Computed values

formula, symmetry, theory, result
orthorhombic NiY2Sb, Amm2, DFT (r2SCAN), mean Bader charge (Y) 1.60 e; mean Bader charge (Ni) -1.51 e; mean Bader charge (Sb) -1.69 e
tetragonal CuPt4Ca2Si3, P-4m2, DFT (r2SCAN), mean Bader charge (Ca) 1.45 e; mean Bader charge (Pt) -1.48 e; mean Bader charge (Cu) 0.17 e; mean Bader charge (Si) 0.95 e
Zr6Pd7Al16, Fm-3m, DFT (r2SCAN), mean Bader charge (Zr) 1.16 e; mean Bader charge (Pd) -3.51 e; mean Bader charge (Al) 1.10 e
orthorhombic GaFe6V5, Immm, DFT (r2SCAN), mean Bader charge (V) 0.83 e; mean Bader charge (Fe) -0.64 e; mean Bader charge (Ga) -0.31 e